crystal  system  functional  remark  result
α-Ga2O3 (R-3c) doped with Mo on 6.25% of the Ga sites (2.6×10²¹ cm⁻³)  neutral dopants in a periodic supercell, undoped r2SCAN lattice parameters, without SOC  LAK on r2SCAN geometries  not checked against measurements  calculated first moment of the majority-spin Mo d-derived in-gap band, measured from the VBM 2.74 eV; calculated onset of the majority-spin Mo d-derived gap states above the VBM 2.67 eV; calculated upper band edge of the in-gap Mo d level (majority spin) above the VB edge 2.86 eV; fractional occupation of the majority-spin Mo d level within the gap 100 %; fraction on Mo of the majority-spin Mo d level in the gap 79 %
gas-phase dissociation SeH(NEt2) → SeH + NEt2  -  r2SCAN-D4//ωB97X-D3(BJ)  not checked against measurements  bond dissociation energy at 0 K 1.79 eV
Ga vacancy point defect near the junction of GaN(0001) and Al0.5Ga0.5N lattice-coherent with it in the plane  3.6 Å from interface 1 on the GaN side, GaN (0001) (Ga face) meets Al0.5Ga0.5N, 4 N bonded site, E_F − E_VBM(GaN) = 0, elemental reference α-Ga  HSE06  one site in one model; a broken-symmetry spin state; a hybrid's energy for a metal is a doubtful reference; not checked against measurements  formation energy of the +1 charge state 7.14 eV
reaction Al(CH3CH(CH2)CH3)2(acac)* → Al(CH3CH(CH2)CH3)(acac)* + CH3CH(CH2)CH3* on Al/Cu-terminated θ-CuAl2(101)  acac: acetylacetonate  harmonic transition-state theory on rev-vdW-DF2  this method missed its lab check on barriers  lg(k_fwd/s⁻¹) at 200 °C 8.2; lg(k_fwd/s⁻¹) at 300 °C 9.0; lg(k_fwd/s⁻¹) at 400 °C 9.6; common logarithm of the rate constant of the back reaction in s⁻¹ per site, at 300 °C and unit coverages 1.8; log10 of the fraction of gas-phase collisions with the surface that lead to reaction at 300 °C -1.2